Computed values

When fluorite-type TiH₂ is calculated with rSCAN, the average DOS within approximately ±0.2 eV of the Fermi level is 0.546 states/eV per atom and the average Fermi velocity is 1.988 10⁵ m/s.
We ran r2SCAN on AlCo (Pm3̄m, cubic) (using the IrAl cell parameters) and found that its average DOS within approximately ±0.2 eV of the Fermi level is 0.579 states/eV per atom, its average Fermi velocity is 4.487 10⁵ m/s, its spin polarization ratio near the Fermi energy is 22.47 %, its largest single-site spin moment (m_max) is 0.638 μ_B, its Drude ħω_p (rms average over x, y and z) is 5.246 eV and its directionally averaged resistivity–mean free path product is 9.450 10⁻¹⁶ Ω m².
We ran PBEsol on YSe (Fm3̄m, cubic) (using the YS cell parameters) and found that its average DOS within approximately ±0.2 eV of the Fermi level is 0.416 states/eV per atom and its average Fermi velocity is 9.733 10⁵ m/s.
We ran PBE on cubic Laves phase Rh₂Y and found that its average DOS within approximately ±0.2 eV of the Fermi level is 0.554 states/eV per atom.